Simulation summary

## ZB InP, Sb replacing In (Sb(In)), q = +2
PBEsol (partly with r2SCAN force constants) + T-matrix results
remark: not checked against measurements; the defect's scattering is probably a little low; a weak resonance can come from the cell's size
resonance frequency for phonon scattering: 2.7 THz

## C [Fd-3m], Nb on C's site, charge +1, Nb relaxed off the site
HSE06 (partly with r2SCAN force constants) + T-matrix results
remark: not checked against measurements; from a small supercell, whose images affect the defect strongly
resonance frequency for phonon scattering: 7.4 THz

## 3C-SiC, Cl replacing C (Cl(C)), q = +1
HSE06 (partly with r2SCAN force constants) + T-matrix results
remark: not checked against measurements; the defect's scattering is probably a little low; a weak resonance can come from the cell's size; from a small supercell, whose images affect the defect strongly
resonance frequency for phonon scattering: 5.8 THz